Simulation summary

Cu(111) (clean) vs. a-Al2O3 (7.2 OH nm⁻²), initial uptake of HfCl4 after the inhibitor 3-hexyne (100 Pa; a layer with a one-molecule gap in each cell wherever it stays), precursor partial pressure 10 Pa by transition-state theory on rev-vdW-DF2//r2SCAN+rVV10 (no better than guessing on published processes) (remark: this method missed its lab check on sticking probabilities; first steps on ideal surfaces, not a film's selectivity; one patch of a glass that a learned potential made; the limits are for a further step that takes 1 s or no time; the slab has a lower form; this approach missed its lab check on selectivity; uptake on Al2O3 may be too high) => lower bound on the uptake rate on Cu(111) relative to that on Al2O3 at 150 °C, as log10 -8.8, lower bound on the uptake rate on Cu(111) relative to that on Al2O3 at 350 °C, as log10 -11.1, orders of magnitude by which uptake on Cu(111) is faster than on Al2O3 at 150 °C, upper limit 0.0, orders of magnitude by which uptake on Cu(111) is faster than on Al2O3 at 350 °C, upper limit -0.1